Calculated properties

At the PBEsol level, tetragonal SrC2 [I4/mmm] (+2.4% biaxial strain in the (110) plane) shows a lowest optical phonon at the zone centre (negative if imaginary) of 167.4 cm⁻¹.
According to PBEsol, SrClBr [R-3m, rhombohedral] has a volume of 30.0 Å³/atom.
At the PBEsol level, Ta7Mo [Cmmm, orthorhombic] shows an elastic Debye temperature of 264.4 K.
At the PBEsol level, SrH2PbO2BrCl [Cm] shows a volume of 18.1 Å³/atom.
At the HSE06 level, Mg3SSe2 [Immm, orthorhombic] (remark: doubtful: it includes the strain energy of another functional's geometry) shows an energy of formation of -1.46 eV/atom.
At the LDA level, SiO2 [I-42d, tetragonal] (+3% uniaxial strain along [110], other dimensions held) shows a mean electronic relative permittivity of 2.204 and a long-wavelength refractive index (mean over directions) of 1.485. Measurements on unstrained SiO2 (cristobalite) find a refractive index of 1.487 (at 589 nm). Measurements on unstrained SiO2 (α-quartz, P3121) find an electronic permittivity of 2.4.
According to PBEsol, Ga2Al2N3P [Cmm2, orthorhombic] (+1% biaxial strain in the (001) plane) (remark: without LO-TO splitting) has a top optical phonon of 590 cm-1.
At the HSEsol level, rocksalt TaC shows a density of states within about 0.2 eV of the Fermi level of 0.247 states/eV per atom and a mean Fermi velocity of 12.09 10⁵ m/s.
According to TASK, Mg2Zn4S5Se [P3m1] has a hole mass (harmonic mean over directions) of 0.525 m_e.
According to HSE06, ZrTiGe2O8 [Immm, orthorhombic] (at 5 GPa) has a longest distance from O to its first shell of neighbours of 2.052 Å and a change in volume of -2.028 %.
According to HSE06, Sr3SnSe4 [Pm-3m] (remark: doubtful: it includes the strain energy of another functional's geometry) has an energy of mixing from SnSe and SrSe in the Fm-3m structure of 46.65 meV/atom.
According to PBEsol, Ba2Ga2O5 [C2/m, monoclinic] (on the lattice of Ba2In2O5) has a calculated smallest direct gap of 1.593 eV.
At the r2SCAN level, MgPt2 [P-62m] shows a density of 14.87 g/cm³, a mean distance to the nearest neighbour of 2.783 Å, a lattice constant a of 4.859 Å, a lattice constant c of 4.528 Å and a mean distance from the Pt site to its 12 nearest neighbours of 2.795 Å.
At the r2SCAN level, HfZrInN [P-3m1, trigonal] shows a density of states within about 0.2 eV of the Fermi level of 0.365 states/eV per atom.
According to r2SCAN+SOC, TiRh2 [Cmmm, orthorhombic] (-0.5% biaxial strain in the (001) plane) has a volume of 14.2 Å³/atom.
At the PBEsol level, K3TeH [Pm-3m] shows a bulk modulus of 17 GPa.
At the mBEEF level, ZnAl2O4 spinel [Fd-3m, cubic] (-1.5% uniaxial strain along [111]) shows a calculated band gap of 4.86 eV.
At the EAM (force field) level, PdCu4 [I4/m, tetragonal] (remark: without LO-TO splitting) shows a top optical phonon of 231 cm-1.
According to PBEsol, MgZnSe2 [R3m, rhombohedral] has a bulk modulus of 55 GPa.
At the HSE06 level, IrCu3 [Pmm2, orthorhombic] shows a density of states within about 0.2 eV of the Fermi level of 0.487 states/eV per atom.
At the r2SCAN level, LiCa2AgBr6 [R3] shows a lowest optical phonon at the zone centre (negative if imaginary) of 44.80 cm⁻¹, a mean electronic relative permittivity of 3.318, a long-wavelength refractive index (mean over directions) of 1.822 and a birefringence (extraordinary less ordinary index) of -0.002.
According to PET-OMAD-S (machine-learned potential), Cu2Hg2Ga2TeS5 [P1, triclinic] has a volume of 21.7 Å³/atom.
At the rMS-RPBEl level, KCa2InBr6 [R3, rhombohedral] shows a volume of 38.4 Å³/atom.
At the PBEsol+DMFT level, Y2Co4SiGeAs2 [Amm2] shows a largest lasting moment of a d shell in the paramagnet of 0.378 μB, a largest instantaneous moment of a d shell of 1.404 μB and a mass enhancement of the quasiparticles of 1.680.
According to revPBE0, Zn2Cd4SeTe5 [P3m1, trigonal] has a calculated smallest direct gap of 2.034 eV.
At the r2SCAN level, Sc2SeTe [C2/m, monoclinic] shows a density of states within about 0.4 eV of the Fermi level of 0.575 states/eV per atom.
At the PBEsol level, WMo2 [Cmme, orthorhombic] shows a density of states within about 0.2 eV of the Fermi level of 0.584 states/eV per atom, a Drude plasma energy (mean over directions) of 7.898 eV and a resistivity times mean free path, ρλ (mean over directions) of 7.001 10⁻¹⁶ Ω m².
According to r2SCAN, VSe [P63/mmc, hexagonal] (+2% uniaxial strain along [0001]) (remark: not the ground state) has a mean transverse strain of -0.540 %.
At the r2SCAN-L level, Pt3Pd [Cmmm, orthorhombic] (on the lattice of Pt3Cu) shows a calculated band gap of 0.00 eV.
According to PBEsol, AlGeS2 [R-3m, rhombohedral] has a density of states within about 0.2 eV of the Fermi level of 0.209 states/eV per atom, a mean Fermi velocity of 7.080 10⁵ m/s, a shear modulus (Hill average) of 28.70 GPa, a Young's modulus (Hill average) of 75.67 GPa, an elastic constant C11 of 117.3 GPa and an elastic constant C12 of 41.09 GPa.
At the LDA level, NiPtGe [F-43m, cubic] shows a volume of 14.5 Å³/atom.
According to r2SCAN+D3(BJ), SrLaSi4 [I-4m2, tetragonal] has a calculated band gap of 0.00 eV.